Simulation summary

Within DFT (PBE), the (112̄0) surface plane of In₂AsSb in P3m1 (6.8 Å film) is found to have a γ_surf of 0.35 J m⁻².
The (110) surface of VTaC2 in P4/mmm (8.7 Å film) was studied in DFT (PBEsol) (remark: doubtful: it includes the strain energy of another functional's geometry), where its γ_surf equals 1.64 J m⁻².
The (010) surface plane of marcasite-type osmium diphosphide (11.8 Å film) was studied in WC (remark: doubtful: it includes the strain energy of another functional's geometry), where its γ_surf equals 2.12 J m⁻².
Within DFT (PBEsol), the (0001) surface of Li2AgP in P63/mmc (7.7 Å film) is found to have a γ_surf of 0.55 J m⁻².
The (010) surface of In2GaP2As in Imm2 (12.3 Å film) was studied in vdW-DF-C09 (remark: doubtful: it includes the strain energy of another functional's geometry), where its γ_surf equals 0.85 J m⁻².
The (110) surface plane of rock-salt tin arsenide in Fm3̄m (12.1 Å film) was studied in DFT (PBE) (remark: doubtful: it includes the strain energy of another functional's geometry), where its γ_surf equals 0.42 J m⁻².
Within SevenNet-0 (machine-learned potential), the (010) surface of monoclinic Li2ZrO3 in C2/c (9.1 Å film) is found to have a γ_surf of 2.07 J m⁻².
Within LDA (VWN), the (001) surface plane of Ti₂NbN₃ in I4/mmm (12.8 Å film) (remark: doubtful: it includes the strain energy of another functional's geometry) is found to have a γ_surf of 1.89 J m⁻².
The (110) surface plane of TiTaC₂ in P4/mmm (6.6 Å film) was studied in r2SCAN meta-GGA, where its γ_surf equals 1.68 J m⁻².
Within DFT (PBEsol), the (11-20) surface of Ga2NAs in R3m (5.4 Å film) is found to have a γ_surf of 0.48 J m⁻².
Within PET-MAD-S 1.6 (machine-learned potential), the (112̄0) surface plane of MgCdS₂ in P3m1 (8.2 Å film) is found to have a γ_surf of 0.52 J m⁻².
The (100) surface plane of Mo₂SiGe in P2₁ (9.9 Å film) was studied in DFT (PBEsol) (remark: doubtful: it includes the strain energy of another functional's geometry), where its γ_surf equals 2.02 J m⁻².
The (001) surface plane of TiCr₂Si₆ in C222 (6.3 Å film) was studied in DFT-LDA (remark: doubtful: it includes the strain energy of another functional's geometry), where its γ_surf equals 2.36 J m⁻².
The (112̄0) surface plane of EuGe2-type calcium disilicide (7.8 Å film) was studied in DFT-LDA (remark: doubtful: it includes the strain energy of another functional's geometry), where its γ_surf equals 0.99 J m⁻².
The (110) surface plane of Hf₆C₅ in C2/m (14.1 Å film) was studied in r2SCAN meta-GGA (remark: doubtful: it includes the strain energy of another functional's geometry), where its γ_surf equals 2.92 J m⁻².
The (112̄0) surface plane of wurtzite gallium(III) arsenide (6.1 Å film) was studied in PET-OMAD-S (machine-learned potential), where its γ_surf equals 0.60 J m⁻². As measured, GaAs (F-43m) has a surface energy of 0.87 J/m² ((110) face, fracture energy, fracture experiments).
The (0001) surface plane of α2-trititanium aluminide (6.9 Å film) was studied in WC (remark: doubtful: it includes the strain energy of another functional's geometry), where its γ_surf equals 2.21 J m⁻².
The (112̄0) surface plane of Cd₂HgZn₂S₅ in R3m (8.1 Å film) was studied in DFT (PBE), where its γ_surf equals 0.26 J m⁻².
Within DFT (PBE), the (100) surface plane of LaNiBN in P4/nmm (5.6 Å film) is found to have a γ_surf of 1.53 J m⁻².
Within rigid-ion Morse (force field), the (001) surface plane of rock-salt strontia (15.6 Å film) is found to have a γ_surf of 0.59 J m⁻².
Within DFT (PBE), the (110) surface of cubic BAs in F-43m (5.1 Å film) is found to have a γ_surf of 1.49 J m⁻².
The (100) surface plane of alpha-molybdenum digermanide (6.3 Å film) was studied in MACE-MPA-0 (machine-learned potential), where its γ_surf equals 1.52 J m⁻².
The (112̄0) surface plane of PtAuSn₂ in P3̄m1 (8.6 Å film) was studied in DFT (PBEsol) (remark: doubtful: it includes the strain energy of another functional's geometry), where its γ_surf equals 1.00 J m⁻².
The (100) surface plane of TaWMo in Fmm2 (6.4 Å film) was studied in DFT (PBEsol), where its γ_surf equals 3.89 J m⁻².
Within r2SCAN+SOC, the (100) surface of InPb4Te5 in I4/mmm (6.8 Å film) (remark: doubtful: it includes the strain energy of another functional's geometry) is found to have a γ_surf of 0.37 J m⁻².
Within r2SCAN meta-GGA, the (010) surface plane of Pb₃Se₂Te in C2/c (6.6 Å film) is found to have a γ_surf of 0.51 J m⁻².
The (010) surface plane of HfNbN₂ in C2/m (7.7 Å film) was studied in r2SCAN meta-GGA (remark: doubtful: it includes the strain energy of another functional's geometry), where its γ_surf equals 2.59 J m⁻².
The (100) surface of NiAl5 in Cmmm (5.9 Å film) was studied in EAM (force field), where its γ_surf equals 1.14 J m⁻².
The (010) surface plane of Sn₂STe in Cm (8.5 Å film) was studied in DFT-LDA (remark: doubtful: it includes the strain energy of another functional's geometry), where its γ_surf equals 0.36 J m⁻².
The (112̄0) surface plane of TaPbSe₂ in P6̄m2 (3.4 Å film) was studied in PW91 (remark: doubtful: it includes the strain energy of another functional's geometry), where its γ_surf equals 0.71 J m⁻².
Within DFT (PBE), the (101̄0) surface plane of kagome iron germanide (10.0 Å film) is found to have a γ_surf of 1.44 J m⁻².
The (010) surface of AuCuSn2 in Pnnm (10.8 Å film) was studied in WC (remark: doubtful: it includes the strain energy of another functional's geometry), where its γ_surf equals 0.95 J m⁻².